Calculated properties

Pd2Ni intermetallic (P-3m1, no. 164); GGA-PBEsol (remark: without LO-TO splitting); top zone-centre optical mode 251 cm-1
Ga5AlP2Sb4 (C2), -2.4% biaxial strain in the (001) plane; B1WC; calculated energy band gap 1.23 eV